Calculated properties

With r²SCAN, we obtain for GaAl2F7 (space group Pmc21) a magnetic moment per atom of 0.0 μB per atom.

With Boltzmann equation in PET-MAD, on a structure that the potential relaxed and DFT didn't, we obtain for hexagonal Bi1 Ni1 Y1 (space group P63mc) (temperature: 300) (remark: without scattering by electrons) an orientationally averaged κ_ph at T = 300 K from the BTE with MLIP force constants of 3.10 W/m·K, a maximum directional lattice thermal conductivity κ_lat at T = 300 K (BTE with MLIP force constants) of 3.18 W/m·K, a min. principal κ_L (300 K, BTE, MLIP) of 2.92 W/m·K, a lattice thermal conductivity anisotropy ratio κ_max/κ_min at 300 K (BTE, machine-learned potential) of 1.09, a MLIP-BTE average κ_lat at 300 K with no isotope scattering of 3.11 W/m·K and a lattice thermal conductivity κ_a at 300 K (Boltzmann transport, ML potential) of 3.18 W/m·K.

Calculations on zircon-type ScVO4 (space group I41/amd) with r²SCAN+rVV10 yield an E_f of -3.2 eV atom⁻¹.

With r²SCAN, we obtain for a (001)-oriented surface of tetragonal Au4 Ga6 K1 (space group I4/mmm) an E_vac − E_F of 2.1 eV.

With phonons alone in r²SCAN, at 300 K, we obtain for orthorhombic C4 Co1 Sc3 (space group Immm) (spin-orbit: if heavy) a phonon-limited electrical resistivity at 300 K (r2SCAN, including any spin-orbit correction) of 40.89 μΩ·cm and a conduction-electron mean free path at 300 K calculated with r2SCAN plus any correction for spin-orbit interaction of 5.6 nm.

With HSE06, we obtain for tetragonal Ca1 O6 V2 (space group I4mm) a calculated minimum direct energy gap of 1.25 eV, a crystal density of 3.38 g cm⁻³ and an E_hull (compound itself excluded from the hull) of 153 meV per atom.

With r²SCAN+rVV10, we obtain for tetragonal Cu1 In2 Li1 Te4 (space group I-42m) a calculated minimum direct energy gap of 0.70 eV.

Calculations on Mn2BiTe (space group P4/nmm) with r²SCAN yield an average volume per atom of 29 Å3/atom.

Calculations on tetragonal Al1 Be16 Li3 Pd4 (space group I-42m) with r²SCAN yield a line resistivity at 8 nm linewidth and 300 K (square cross-section, r2SCAN with any spin-orbit coupling correction) of 39.6 μΩ·cm, a r2SCAN Drude scattering time τ of electrons at 300 K, including any SOC correction of 22.2 fs, a phonon-limited resistivity at 77 K from the Ziman formula (r2SCAN, including any spin-orbit correction) of 0.78 μΩ·cm, a Drude plasma frequency from r2SCAN, SOC-corrected where applicable of 3.85 eV, a phonon-limited (1/ρ)(dρ/dT) at T = 300 K of 0.512 % per K and a ρ_max/ρ_min over directions (r2SCAN, SOC-corrected where applicable) of 1.04.

Calculations on tetragonal Cu1 Li2 S4 V1 (space group P-42m) (temperature: 300) with Boltzmann equation in the hybrid HSE06 yield an average lattice thermal conductivity at 300 K from the Boltzmann transport equation (HSE06) of 5.47 W/m·K, a smallest eigenvalue of κ_lat (HSE06, phonon BTE, T = 300 K) of 3.21 W/m·K, a κ_L anisotropy (max/min) at 300 K from the HSE06 phonon BTE of 3.11, a phonon ⟨Γ/ω⟩ at 300 K (HSE06, BTE) of 2.80 % and a HSE06 BTE fraction of phonon thermal conductivity arising from intermode tunneling at 300 K of 1.75 %.

With isotropic Eliashberg theory in r²SCAN, we obtain for monoclinic Pd1 Se6 V2 (space group C2/m) an isotropic Eliashberg T_c of 2.0 K.

Calculations on trigonal Hf4 K4 O12 Pt1 (space group P-3m1) with r²SCAN yield a crystal density of 7.21 g cm⁻³, an E_hull (compound itself excluded from the hull) of 23 meV per atom and a cohesive energy of 6.04 eV atom⁻¹.